| Compound | Symmetry | Case | Functional | Result |
|---|---|---|---|---|
| Sc3PtGa5 (10-10) | P-62m, hexagonal | 5.7 Å film | DFT (r2SCAN) | mean NN distance 2.654 Å; height difference between the highest and lowest nuclei in the film 4.585 Å; smallest interatomic separation 2.632 Å |
| MoReS3Te | Pmn2_1, orthorhombic | two-dimensional crystal, 1 layer | r2SCAN+D3(BJ) | mean NN distance 2.448 Å; thickness between the outermost atoms 3.519 Å; unit-cell edge length a 3.208 Å; unit cell dimension b 5.597 Å |
| Ti8N3O2 | C2/m | (110) surface, 15.1 Å film | DFT (PBEsol) | mean NN distance 2.034 Å; height difference between the highest and lowest nuclei in the film 13.48 Å; smallest interatomic separation 1.952 Å |
| Ba2GeNAs | P21/m | (010) surface, 6.3 Å film | hybrid DFT (HSE06) | mean NN distance 2.303 Å; height difference between the highest and lowest nuclei in the film 4.813 Å; smallest interatomic separation 1.727 Å |